| crystal | space group | method | result |
|---|---|---|---|
| AcSnN | C2/m | r2SCAN+rVV10 | wavenumber of the lowest optical phonon at the Γ point -399 cm-1; ω_max(Γ) without LO-TO splitting 718 cm-1 |
| monoclinic F39K35 | No. 10 | r2SCAN+rVV10 | wavenumber of the lowest optical phonon at the Γ point 19 cm-1; highest optical phonon frequency for q → 0 including the nonanalytic term 576 cm-1 |
| NaIn5Se5S3 | R3m | r2SCAN+rVV10 | wavenumber of the lowest optical phonon at the Γ point 35 cm-1; ω_max(Γ) without LO-TO splitting 341 cm-1 |
| monoclinic CoF4 | No. 14 | r2SCAN+U | wavenumber of the lowest optical phonon at the Γ point 78 cm-1; ω_max(Γ) without LO-TO splitting 790 cm-1 |